Calculated properties

crystal & theory & remark & result \\
\hline
amorphous Al0.74La0.19Si0.07O1.53 & r2SCAN+U with HSE06's shift & a learned potential made the glass & theoretical optical band gap Eg from the Tauc plot 6.046 eV; index of refraction at 633 nm 1.752 \\
amorphous Ge31Te37Se32 & r2SCAN with HSE06's shift & a learned potential made the glass; this method failed a lab check: Tauc gap, between like materials & theoretical optical band gap Eg from the Tauc plot 0.875 eV \\
amorphous Sb0.1Te0.83Se0.07 & r2SCAN with HSE06's shift & - & theoretical optical band gap Eg from the Tauc plot 0.623 eV \\
amorphous Ge0.28Sb0.31Te0.26Se0.15 & r2SCAN with HSE06's shift & a learned potential made the glass; this method failed a lab check: Tauc gap, between like materials & theoretical optical band gap Eg from the Tauc plot 0.499 eV \\
amorphous Ge0.05Te0.81Se0.14 & r2SCAN with HSE06's shift & - & theoretical optical band gap Eg from the Tauc plot 0.706 eV \\
amorphous Al0.54Si0.36La0.1O1.68 & r2SCAN+U with HSE06's shift & a learned potential made the glass & theoretical optical band gap Eg from the Tauc plot 6.234 eV; index of refraction at 633 nm 1.636 \\
amorphous Ge0.2Sb0.29Te0.44Se0.07 & r2SCAN with HSE06's shift & a learned potential made the glass; this method failed a lab check: Tauc gap, between like materials & theoretical optical band gap Eg from the Tauc plot 0.500 eV \\
amorphous In0.17Sb0.09S0.74 & r2SCAN with HSE06's shift & - & theoretical optical band gap Eg from the Tauc plot 2.098 eV; index of refraction at 1550 nm 2.355 \\
amorphous Ta0.48Bi0.29Ge0.12La0.11O2.04 & r2SCAN+U with HSE06's shift & a learned potential made the glass & theoretical optical band gap Eg from the Tauc plot 4.373 eV; index of refraction at 633 nm 2.152 \\
amorphous Si70La30 oxide & r2SCAN+U with HSE06's shift & a learned potential made the glass & theoretical optical band gap Eg from the Tauc plot 6.518 eV; index of refraction at 633 nm 1.678 \\
amorphous Si0.6La0.4O1.8 & r2SCAN+U with HSE06's shift & a learned potential made the glass & theoretical optical band gap Eg from the Tauc plot 6.272 eV; index of refraction at 633 nm 1.759 \\
amorphous Sb55Te45 & r2SCAN with HSE06's shift & a learned potential made the glass; this method failed a lab check: Tauc gap, between like materials & theoretical optical band gap Eg from the Tauc plot 0.404 eV \\